{"compound": "In2CuIrSn2", "space_group": "R-3m", "system": "(11-20) surface, 6.7 Å film", "method": "DFT-LDA", "remark": "doubtful", "density of states within about 0.2 eV of the Fermi level [states/eV per atom]": 0.464}
{"compound": "Ni1 Te4 V1 (010) surface", "space_group": "P21/m, No. 11", "system": "film thickness 5.4 Å", "method": "GGA-PBE", "density of states within about 0.2 eV of the Fermi level [states/eV per atom]": 0.403}
{"compound": "Ni3Sn-type Ti3In", "method": "r²SCAN", "remark": "doubtful", "density of states within about 0.2 eV of the Fermi level [states/eV per atom]": 0.737}
{"compound": "TaC", "system": "(110) film, about 9 Å thick", "method": "GGA-PBE", "density of states within about 0.2 eV of the Fermi level [states/eV per atom]": 0.377}
{"compound": "TaPt3", "space_group": "Pmmn", "system": "(100) surface, 6.8 Å film", "method": "GGA-PBEsol", "density of states within about 0.2 eV of the Fermi level [states/eV per atom]": 0.406}
{"compound": "ZrAl3", "system": "(100) film, about 8 Å thick, with Ir for the outermost Al", "method": "GGA-PBE", "density of states within about 0.2 eV of the Fermi level [states/eV per atom]": 0.704}
{"compound": "CdI2-type FeBr2", "space_group": "P-3m1", "system": "sheet, 5 layers", "method": "DFT-LDA", "density of states within about 0.2 eV of the Fermi level [states/eV per atom]": 1.258, "spin polarisation near the Fermi level [%]": -100, "largest spin moment on one atom [μB]": 3.330}
{"compound": "β-brass (CuZn)", "method": "PBEsol+D3(BJ)", "density of states within about 0.2 eV of the Fermi level [states/eV per atom]": 0.247, "mean Fermi velocity [10⁵ m/s]": 13.72}
{"compound": "Al6 Nb1 Ti1 (010) surface", "space_group": "C2/m, No. 12", "system": "film thickness 7.7 Å", "method": "r²SCAN", "density of states within about 0.2 eV of the Fermi level [states/eV per atom]": 0.579}
{"compound": "germanium triphosphide (GeP3)", "space_group": "R-3m, No. 166", "system": "(10-11) face, film thickness 10.3 Å", "method": "GGA-PBEsol", "density of states within about 0.2 eV of the Fermi level [states/eV per atom]": 0.270}
{"compound": "Au1 Cu1 Sn8 (100) surface", "space_group": "C222, No. 21", "system": "film thickness 6.4 Å", "method": "GGA-PBEsol", "remark": "doubtful", "density of states within about 0.2 eV of the Fermi level [states/eV per atom]": 0.385}
{"compound": "In", "space_group": "I4/mmm", "system": "(001) surface, 9.2 Å film", "method": "PBE+rVV10L", "density of states within about 0.2 eV of the Fermi level [states/eV per atom]": 0.543}